DFT results

* HoAs (space group Fm-3m), (110) plane strained biaxially by -3%: revTPSS (remark: not the ground state; doubtful) density of states within about 0.2 eV of the Fermi energy 1.012 states/eV per atom, spin polarization around the Fermi energy -79.49 %
* TiTa (space group P-6m2): GGA-PBEsol density of states within about 0.2 eV of the Fermi energy 1.443 states/eV per atom, avg. Fermi velocity vF 3.287 10⁵ m/s
* KRbCu2O3 (space group R-3m), on the lattice of KRbSn2O3: r²SCAN density of states within about 0.2 eV of the Fermi energy 0.495 states/eV per atom
* Y4Pd4AlBi (space group P4/m): revTPSS density of states within about 0.2 eV of the Fermi energy 0.573 states/eV per atom
* WMoN (space group I-4m2): rSCAN density of states within about 0.2 eV of the Fermi energy 0.596 states/eV per atom
* PtCu2 (space group Fm-3m): GGA-PBE (remark: doubtful) density of states within about 0.2 eV of the Fermi energy 0.421 states/eV per atom, avg. Fermi velocity vF 3.037 10⁵ m/s
* CoNiGeSi (space group Pmn21), (001) plane strained biaxially by -2.4%: GGA-PBEsol density of states within about 0.2 eV of the Fermi energy 0.399 states/eV per atom
* TiSSe (space group P3m1): PBE+rVV10L density of states within about 0.2 eV of the Fermi energy 0.259 states/eV per atom, avg. Fermi velocity vF 3.675 10⁵ m/s
* Ti4C3N (space group R-3m), cell parameters taken from Hf4C3N: GGA-PBE density of states within about 0.2 eV of the Fermi energy 0.244 states/eV per atom
* SnSi2Ge3 (space group P3m1), (0001) plane strained biaxially by +3%: GGA-PBE density of states within about 0.2 eV of the Fermi energy 0.048 states/eV per atom
* SrTi2SnS6 (space group P4/mmm), at 2 GPa: MS2 density of states within about 0.2 eV of the Fermi energy 0.205 states/eV per atom
* YBaCuRuO5 (space group P4mm), +1.6% biaxial strain in the (001) plane: GGA-PBEsol density of states within about 0.2 eV of the Fermi energy 0.436 states/eV per atom, spin polarization around the Fermi energy 0.48 %, total energy per atom referenced to zero strain 8.012 meV per atom, mean biaxial stress (tension positive) 6.404 GPa
* NbCu (space group R-3m): GGA-PBEsol density of states within about 0.2 eV of the Fermi energy 0.869 states/eV per atom, avg. Fermi velocity vF 5.309 10⁵ m/s
* WCrSi4 (space group Cmmm): BLYP density of states within about 0.2 eV of the Fermi energy 0.093 states/eV per atom
* C15 ScAl2 (space group Fd-3m), at 2.5 GPa: GGA-PBEsol density of states within about 0.2 eV of the Fermi energy 0.609 states/eV per atom
* BeAl (space group P-6m2): LDA density of states within about 0.2 eV of the Fermi energy 0.394 states/eV per atom, avg. Fermi velocity vF 11.32 10⁵ m/s